Simulation summary

| formula | space group | theory | result |
|---|---|---|---|
| Li4FeO5 | P-1 | DFT-r2SCAN | ρ 3.28 g/cm^3; ΔE vs. competing phases 66 meV per atom; crystal binding energy relative to isolated atoms 4.27 eV per atom |
| Na2SrAs2 | I4/mmm | HSEsol | calculated energy band gap 0.00 eV |